{"formula": "trigonal YSiTe3", "sg": "No. 162", "xc": "r2SCAN+D3(BJ)", "calculated largest spacing between adjacent energy levels near the Fermi level [eV]": 1.152, "calculated E_gap (HOMO-LUMO) [eV]": 1.152}
{"formula": "tetragonal Sr2H2BrI", "sg": "No. 99", "case": "I_Br^0, 24-atom simulation cell", "xc": "hybrid DFT (HSE06)", "calculated largest spacing between adjacent energy levels near the Fermi level [eV]": 4.312, "calculated E_gap (HOMO-LUMO) [eV]": 4.312}
{"formula": "hexagonal Hf6HgBiPb", "sg": "No. 174", "xc": "HISS", "volume [Å3/atom]": 22.5}
{"formula": "rhombohedral Ba3Sc4O9", "sg": "No. 166", "case": "Mn_Sc (site 2 of 2), on 1 of 12 sublattice sites", "xc": "hybrid DFT (HSE06)", "a [Å]": 5.760, "c [Å]": 23.71, "mean distance between the dopant and its 6 nearest neighbours [Å]": 2.046, "relative change in volume per atom [%]": -0.896}
{"formula": "Ti2TaNbCo12", "sg": "P4/mmm", "case": "Mo substituting for Ti, 1 in 4", "xc": "DFT (PBEsol)", "energy of substitution [eV]": 0.72}
{"formula": "Li2PbSnS2Se2", "sg": "C2", "case": "As substituting for S, 1 in 8", "xc": "MS2", "total spin moment per cell [Bohr magnetons]": 1, "maximum local spin moment [Bohr magnetons]": 0.286}
{"formula": "tetragonal Ir5ZnAl4", "sg": "No. 123", "case": "Si_Al (8-fold site), on 1 of 16 sublattice sites", "xc": "DFT (r2SCAN)", "energy of substitution [eV]": 1.39}
{"formula": "orthorhombic ordered Sn0.25Ge0.75", "sg": "No. 63", "case": "(001) surface plane, film thickness: 4.2 Å, termination: H", "xc": "vdW-DF3-opt1", "valence band maximum below the vacuum level [eV]": 5.01}